Q: What does r2SCAN meta-GGA give for CaFe2Si2B in P4/mmm?
A: The Ca-3d N(EF) per eV per Ca atom is 0.21, the Fe-3d N(EF) per eV per Fe atom is 0.53, the Si-3p N(EF) per eV per Si atom is 0.20 and the B-2p N(EF) per eV per B atom is 0.077.

Q: What does r2SCAN meta-GGA give for the Nb-Ni-Zn compound NbNiZn2 in P4/mmm, #123?
A: The Nb-4d N(EF) per eV per Nb atom is 0.98, the Ni-3d N(EF) per eV per Ni atom is 0.66 and the Zn-3d N(EF) per eV per Zn atom is 0.019.